First-principles data

We ran DFT (r2SCAN) on Cr2Pd3Pt5 (Pm) (spins alternating (001) planes) and found that its mass density is 15.63 g/cm^3 and its mean nearest-neighbour distance is 2.741 Å. We ran DFT (r2SCAN) on ReB3 (R-3m) and found that its mass density is 9.973 g/cm^3, its mean nearest-neighbour distance is 1.834 Å, its unit-cell edge length a is 5.176 Å, its cell length c is 9.414 Å and its mean distance between the rhenium site and the 12 closest atoms is 2.332 Å. When ordered ZnS₀.₅Se₀.₅ (P3m1, trigonal) is calculated with DFT (r2SCAN), the mass density is 4.750 g/cm^3, the mean nearest-neighbour distance is 2.364 Å, the unit-cell edge length a is 3.902 Å, the cell length c is 6.409 Å and the mean distance between the zinc site and the 4 closest atoms is 2.395 Å. We ran DFT (r2SCAN) on Ge₂MnO₅ (P-1, triclinic) (remark: not the ground state) and found that its mass density is 5.436 g/cm^3, its mean nearest-neighbour distance is 1.823 Å, its unit-cell edge length a is 5.197 Å, its lattice parameter b is 5.532 Å, its cell length c is 6.840 Å and its mean distance between the manganese site and the 7 closest atoms is 2.318 Å. We ran DFT (r2SCAN) on AuCoSn (I4/mmm, tetragonal) and found that its mass density is 12.15 g/cm^3, its mean nearest-neighbour distance is 2.657 Å, its unit-cell edge length a is 4.055 Å, its cell length c is 12.45 Å and its mean distance between the cobalt site and the 12 closest atoms is 2.730 Å. When I₆PtSr (R-3m, rhombohedral) is calculated with r2SCAN+D3(BJ), the mass density is 5.032 g/cm^3, the mean nearest-neighbour distance is 2.773 Å, the unit-cell edge length a is 12.25 Å, the cell length c is 7.958 Å and the I-site bond distance averaged over the first neighbor shell is 2.697 Å. We ran DFT (PBEsol) on DyGa₄LuNi₂ (Amm2, orthorhombic) (remark: not the ground state) and found that its mass density is 9.337 g/cm^3, its mean nearest-neighbour distance is 2.538 Å, its unit-cell edge length a is 6.559 Å, its lattice parameter b is 4.065 Å, its cell length c is 9.787 Å and its mean distance between the dysprosium site and the 13 closest atoms is 3.026 Å. When NiRu₂Ti (P4/mmm, tetragonal) is calculated with DFT (r2SCAN), the mass density is 9.734 g/cm^3, the mean nearest-neighbour distance is 2.640 Å, the unit-cell edge length a is 3.779 Å, the cell length c is 3.688 Å and the mean distance between the titanium site and the 12 closest atoms is 2.651 Å. Measurements on Nb2O5 (phase not stated) find a density of 4.55 g/cm³. We ran hybrid DFT (HSE06) on Nb₂O₅ (C2/m, monoclinic) (remark: doubtful: a label or description may not fit the structure that was computed) and found that its mass density is 3.573 g/cm^3, its distance from niobium to the closest atom in its first coordination shell is 1.805 Å and its longest Nb bond length in the first coordination shell is 2.121 Å. We ran DFT (r2SCAN) on As₂BSc₄ (I4/mmm, tetragonal) and found that its mass density is 4.103 g/cm^3, its mean nearest-neighbour distance is 2.394 Å, its unit-cell edge length a is 4.435 Å, its cell length c is 14.01 Å and its mean distance between the arsenic site and the 9 closest atoms is 3.019 Å. We ran DFT (r2SCAN) on VAs2 (I4/mmm) and found that its mass density is 7.297 g/cm^3, its mean nearest-neighbour distance is 2.640 Å, its unit-cell edge length a is 3.299 Å, its cell length c is 8.398 Å and its mean distance between the arsenic site and the 10 closest atoms is 2.748 Å. When Au₃PbSr (P4/nmm, tetragonal) is calculated with DFT (r2SCAN), the mass density is 11.72 g/cm^3, the mean nearest-neighbour distance is 2.911 Å, the unit-cell edge length a is 6.452 Å, the cell length c is 6.030 Å and the mean distance between the lead site and the 5 closest atoms is 2.787 Å. When Ag₄In (R-3m, rhombohedral) is calculated with DFT (PBEsol), the mass density is 10.14 g/cm^3, the mean nearest-neighbour distance is 2.870 Å, the unit-cell edge length a is 2.979 Å, the cell length c is 34.95 Å and the mean distance between the indium site and the 12 closest atoms is 2.976 Å. We ran DFT (r2SCAN) on MgNiAg4Si2S8 (Amm2) and found that its mass density is 4.128 g/cm^3, its mean nearest-neighbour distance is 2.257 Å, its unit-cell edge length a is 7.659 Å, its lattice parameter b is 7.428 Å, its cell length c is 11.70 Å and its mean distance between the nickel site and the 4 closest atoms is 2.310 Å. When MoO₆Y₂ (Ccce, orthorhombic) is calculated with DFT (PBEsol), the mass density is 5.443 g/cm^3, the mean nearest-neighbour distance is 1.968 Å, the unit-cell edge length a is 5.415 Å, the lattice parameter b is 15.35 Å, the cell length c is 5.427 Å and the mean distance between the yttrium site and the 6 closest atoms is 2.325 Å. When CY (Cmcm, orthorhombic) is calculated with DFT (r2SCAN), the mass density is 5.183 g/cm^3, the mean nearest-neighbour distance is 2.091 Å, the unit-cell edge length a is 3.394 Å, the lattice parameter b is 12.99 Å, the cell length c is 2.934 Å and the mean distance between the carbon site and the 2 closest atoms is 1.669 Å. We ran DFT (r2SCAN) on Mn₃O₈SbZn₂ (R-3m, rhombohedral) (remark: not the ground state) and found that its mass density is 5.591 g/cm^3, its mean nearest-neighbour distance is 2.002 Å, its unit-cell edge length a is 6.030 Å, its cell length c is 15.43 Å and its mean distance between the manganese site and the 6 closest atoms is 2.121 Å. We ran DFT (r2SCAN) on ReMoPAs3 (Cm) and found that its mass density is 9.197 g/cm^3, its mean nearest-neighbour distance is 2.463 Å, its unit-cell edge length a is 8.847 Å, its lattice parameter b is 3.325 Å, its cell length c is 7.626 Å and its conventional unit-cell parameter β is 120.0 deg. When Co₇Pt (Fm-3m, cubic) ((001) in-plane biaxial strain of +3%) is calculated with DFT (PBEsol), the mass density is 11.02 g/cm^3, the mean nearest-neighbour distance is 2.505 Å, the distance from platinum to the closest atom in its first coordination shell is 2.505 Å, the longest Pt bond length in the first coordination shell is 2.586 Å and the strain perpendicular to the (001) plane is -3.585 %. When As₂CuSrZn (F222, orthorhombic) (F222 site ordering) is calculated with DFT (r2SCAN), the mass density is 5.935 g/cm^3, the mean nearest-neighbour distance is 2.642 Å, the unit-cell edge length a is 5.679 Å, the lattice parameter b is 12.62 Å and the cell length c is 17.16 Å. We ran rev-vdW-DF2 on HfTaTe₆V (R3, rhombohedral) and found that its mass density is 7.933 g/cm^3, its mean nearest-neighbour distance is 2.772 Å, its unit-cell edge length a is 6.514 Å, its cell length c is 20.09 Å and its mean distance between the tellurium site and the 3 closest atoms is 2.803 Å. When ordered In₀.₅Al₀.₅Sb₀.₅As₀.₅ (Pmm2, orthorhombic) is calculated with DFT (r2SCAN), the mass density is 4.894 g/cm^3, the mean nearest-neighbour distance is 2.610 Å, the unit-cell edge length a is 4.324 Å, the lattice parameter b is 4.340 Å, the cell length c is 18.36 Å and the mean distance between the aluminum site and the 4 closest atoms is 2.588 Å. When quaternary Heusler MnFeCoGa (F-43m) (+0.75% biaxial strain in the (001) plane) is calculated with DFT (r2SCAN), the mass density is 8.338 g/cm^3, the mean nearest-neighbour distance is 2.493 Å, the distance from manganese to the closest atom in its first coordination shell is 2.493 Å, the longest Mn bond length in the first coordination shell is 2.493 Å and the strain perpendicular to the (001) plane is -2.461 %. We ran r2SCAN+rVV10 on PtSe₃TeZr (Pm, monoclinic) and found that its mass density is 7.374 g/cm^3, its mean nearest-neighbour distance is 2.586 Å, its unit-cell edge length a is 6.162 Å, its lattice parameter b is 3.792 Å, its cell length c is 6.272 Å and its conventional unit-cell parameter β is 90.52 deg.